When the reaction Mo(CH2CHCH2)Cp(CO)2* → Mo(CH2CHCH2)(CO)2* + (Cp)* on Mo(321) precovered with 1.8 CH2CHCH2 per nm² (1.67 nm² cell) is calculated with harmonic transition-state theory on optB88-vdW//rev-vdW-DF2 (remark: the same calculation in rev-vdW-DF2 missed its lab check on clean surfaces' barriers; the layer rearranges into a higher form than its reference, and a lower one may exist; the search may have missed a lower arrangement of the layer; may be too fast, as any rise to the separated fragments isn't counted), the log10 of the unblocked reaction probability per gas-surface encounter at 300 °C (no blocking by the layer) is 0.0.